Computed values

monoclinic Au1 Ba4 Ni1 (C2/c) was studied in DFT (r2SCAN), where its DOS at the Fermi level equals 0.85 per eV per atom.

Within r2SCAN+rVV10, monoclinic La6 N1 Te5 (C2/m) is found to have a DOS at the Fermi level of 0.65 per eV per atom.

Within DFT (r2SCAN), tetragonal Hf2 Ru1 Ti1 (P4/mmm) is found to have a DOS at the Fermi level of 0.94 per eV per atom.

Within DFT (r2SCAN), Sc2CuSe (Cmcm) is found to have a DOS at the Fermi level of 0.53 per eV per atom.

Within DFT (r2SCAN), hexagonal Al3 Au1 Cu2 Zr3 (P-62m) is found to have a DOS at the Fermi level of 0.30 per eV per atom.

Within DFT (r2SCAN), tetragonal Cu1 La1 P2 (P4/nmm) is found to have a DOS at the Fermi level of 0.25 per eV per atom.

Within DFT (r2SCAN), tetragonal Mg2 Pt9 Sn1 (P4/mmm) is found to have a DOS at the Fermi level of 0.74 per eV per atom.

Within DFT (r2SCAN), monoclinic C3 Ce2 Mn2 (C2/m) is found to have a DOS at the Fermi level of 0.50 per eV per atom.

Within DFT (r2SCAN), tetragonal Al4 Ce1 (I4/mmm) is found to have a DOS at the Fermi level of 0.74 per eV per atom.

tetragonal Ag1 Hf1 Mo1 (P4/nmm) was studied in DFT (r2SCAN), where its DOS at the Fermi level equals 0.44 per eV per atom.

orthorhombic Ge1 La4 Rh3 (Pmm2) was studied in DFT (r2SCAN), where its DOS at the Fermi level equals 0.54 per eV per atom.

tetragonal Al2 Ga1 Sc5 (I4/mcm) was studied in DFT (r2SCAN), where its DOS at the Fermi level equals 0.90 per eV per atom.

hexagonal Hf5 Sn3 (P63/mcm) was studied in DFT (r2SCAN), where its DOS at the Fermi level equals 0.45 per eV per atom.

monoclinic Ca3 Pd2 Si4 (C2/m) was studied in DFT (r2SCAN), where its DOS at the Fermi level equals 0.48 per eV per atom.

Within DFT (r2SCAN), tetragonal Cu2 Mn1 Pt1 (P4/mmm) is found to have a DOS at the Fermi level of 0.21 per eV per atom.

rhombohedral Mg8 Pt6 Sc1 (R-3) was studied in DFT (r2SCAN), where its DOS at the Fermi level equals 0.35 per eV per atom.

tetragonal Si1 Sn1 V2 Zr2 (P4mm) was studied in DFT (r2SCAN), where its DOS at the Fermi level equals 0.45 per eV per atom.

Within DFT (r2SCAN), tetragonal Mo1 Nb1 Ti1 Zn1 (P4mm) is found to have a DOS at the Fermi level of 0.86 per eV per atom.

Within r2SCAN+U+rVV10, orthorhombic Cl7 Cu4 K1 (Pmn21) is found to have a DOS at the Fermi level of 0.15 per eV per atom.

monoclinic As2 Ca2 Rh1 (C2/m) was studied in DFT (r2SCAN), where its DOS at the Fermi level equals 0.39 per eV per atom.

Within DFT (r2SCAN), orthorhombic Si11 Y8 (Imm2) is found to have a DOS at the Fermi level of 0.38 per eV per atom.

orthorhombic Ga1 In2 Ir2 (Immm) was studied in DFT (r2SCAN), where its DOS at the Fermi level equals 0.35 per eV per atom.

orthorhombic B2 Fe1 Mo1 (Amm2) was studied in DFT (r2SCAN), where its DOS at the Fermi level equals 0.40 per eV per atom.

hexagonal Ge2 Hf1 (P6222) was studied in DFT (r2SCAN), where its DOS at the Fermi level equals 0.33 per eV per atom.

orthorhombic Ga1 Sn1 (Pmmn) was studied in DFT (r2SCAN), where its DOS at the Fermi level equals 0.41 per eV per atom.

rhombohedral Ca1 Sc2 Zn9 (R-3m) was studied in DFT (r2SCAN), where its DOS at the Fermi level equals 0.51 per eV per atom.

rhombohedral Au1 Pd2 Sn4 (R-3m) was studied in DFT (r2SCAN), where its DOS at the Fermi level equals 0.34 per eV per atom.

tetragonal N1 Zr2 (P42/mnm) was studied in DFT (r2SCAN), where its DOS at the Fermi level equals 0.44 per eV per atom.

tetragonal La1 Rh4 Sn3 Sr2 (P-4m2) was studied in DFT (r2SCAN), where its DOS at the Fermi level equals 0.48 per eV per atom.

orthorhombic S1 Se3 Sn3 (Cmcm) was studied in r2SCAN+rVV10, where its DOS at the Fermi level equals 0.43 per eV per atom.

monoclinic Ga8 Ni3 Y3 (Cm) was studied in DFT (r2SCAN), where its DOS at the Fermi level equals 0.44 per eV per atom.

rhombohedral Eu1 Gd1 Se2 (R-3m) was studied in r2SCAN+rVV10, where its DOS at the Fermi level equals 0.42 per eV per atom.